First-principles data

Task: estimate the DFT (PBEsol) result for Al3As2Sb in P3m1 (remark: doubtful).
Answer: orientationally averaged electronic relative permittivity εr,∞ 10.60 and polarization-averaged long-wavelength refractive index 3.255

Task: estimate the HISS result for MoCu3 in Pmm2.
Answer: average DOS within approximately ±0.2 eV of the Fermi level 0.419 states/eV per atom and mean carrier speed at the Fermi energy 4.141 10⁵ m/s